Simulation summary

* beta-hafnium chloronitride, +2.4% biaxial strain in the (0001) plane: rev-vdW-DF2 strain energy per atom 14.57 meV/atom, mean in-plane stress σ∥ (positive = tensile) 5.630 GPa
* SnPtSe2S2, sheet, +3% biaxial strain in its plane: HSE06@PBE computed VBM–CBM gap 1.6 eV
* GaAl2B2N5 [R3m], -3.6% uniaxial strain along [0001], other dimensions held: DFT-PBE minimum optical phonon frequency ω_min at the Γ point (imaginary modes negative) 109.8 cm-1, mean electronic dielectric constant ε∞ 4.945, n∞ (orientational average) 2.224, ne − no -0.075
* Cs2CuYBr6 [Fm-3m]: DFT-PBE cell volume per atom 33 Å3/atom